Within HISS, sulfur at the silicon position in zinc blende SiGe [F-43m] (ordered compound, not a random alloy, M_tot(q = +2) = 0 μB, M_tot(q = +1) = 1 μB) (remark: such values missed their lab check) is found to have a ΔE_rel at q = +2, initial geometry q = +1 of 0.03 eV, an electron–phonon coupling strength (Huang–Rhys factor) in charge state +2, from the geometry of charge state +1 of 1.2, an effective phonon energy ħΩ in charge state +2, along the +2/+1 configuration coordinate of 28 meV, a ΔE_rel at q = +1, initial geometry q = +2 of 0.03 eV, an electron–phonon coupling strength (Huang–Rhys factor) in charge state +1, from the geometry of charge state +2 of 1.2 and an effective phonon energy ħΩ in charge state +1, along the +2/+1 configuration coordinate of 28 meV.

An ordered monolayer of the thiol C4H10S (R-SH → RS* + H*, R = butyl, H* on a surface anion) on bare rutile SnO2(110) (4.66 molecules per nm², 2 per cell) was studied in r2SCAN+rVV10 on rev-vdW-DF2 geometries (remark: this kind of calculation missed its lab check; sensitive to the slab's thickness; such changes were mostly too negative; the slab's gap closes, so charge may pass between its sides), where its coating-induced work function change Δφ from the vacuum level shift under flat-band conditions equals -2.42 eV.

Within RPBE on rescaled rev-vdW-DF2 geometries, O in place of one Cu atom in the top plane of the Cu(110) surface (O relaxes off the site) (remark: the same calculation in rev-vdW-DF2 missed its lab check on pure metals; metastable, as the impurity lies lower away from the site) is found to have an O-for-Cu substitutional energy with μ(O) = E(H2O, gas) − E(H2, gas) and μ(Cu) = E(solid Cu) per atom of 1.49 eV and an energy of segregation from the corresponding site 3.7 Å deep to this site (negative if favorable) of -1.39 eV.

Within LAK on r2SCAN geometries, an O atom (bonded to 2 Ga and 2 Zn at 1.84 to 2.26 Å) in InGaZnO4 quenched into the amorphous state at 270 K ps⁻¹ (quenched sample no. 8, free of defects) (remark: such values missed their lab check; a learned potential made the glass) is found to have a ¹⁷O quadrupole coupling constant (C_Q) of -3.13 MHz.

Within r2SCAN-D4//ωB97X-D3(BJ), the ionizing collision of an electron with a free GeHFCl molecule producing GeFCl + H⁺ + 2e (remark: not checked against measurements) is found to have a reaction threshold energy from thermochemistry at 0 K of 14.89 eV.

The etch step (*O)3Zr(OH) + HF(g) + H2O(g) → (*O)3ZrF + H2O(g) + H2O(g) (HF replacing OH, with H2O as the proton's relay; Zr in place of the reacting Si atom) on α-cristobalite SiO2(101) slab terminated by 4.9 single Si–OH groups per nm² of surface (A_cell = 1.63 nm²) was studied in rev-vdW-DF2//r2SCAN+rVV10 (remark: not checked against measurements), where its reaction energy from separated reactants to separated products equals -0.50 eV, its reaction energy ΔEr (free reactants to adsorbed products, desorption excluded) equals -1.56 eV and its total desorption energy of the two gaseous products equals 1.06 eV.

Within RPBE-D3//r2SCAN+rVV10, Zr(NEtMe)4 adsorbed on Si(111), with one H on each top Si atom (intact molecule, surface coverage 0.65 nm^-2) (remark: not checked against measurements) is found to have an electronic adsorption energy ΔE_ads, exothermic negative of -0.66 eV.

An In atom (with a share of the trapped electrons; neighbours O at 2.13, 2.23, 2.26, 2.26 and 2.31 Å; nearest metal In at 2.75 Å; 2.09 Å from the defect) at an O vacancy holding one H (charge -1; as H on metal; the missing O was bonded to 3 In; nearest metals In at 1.4 Å, In at 2.1 Å, In at 2.3 Å, Zn at 2.9 Å and Zn at 3.3 Å) in amorphous In-Ga-Zn-O (In:Ga:Zn = 4:2:3) was studied in r2SCAN (remark: not checked against measurements; a learned potential made the glass; it may ionize in a larger cell; metals trap two of the electrons, and in HSE06 such forms are almost never as stable as charge +1; without the cell's charged background, about 0.2 eV higher per unit of positive charge; with the core hole its sign may differ), where its In 1s binding energy shift in the initial-state approximation, relative to the In mean in the pristine film equals -0.23 eV and its change in the atom's initial-state In 1s binding energy on introducing the defect equals 0.20 eV.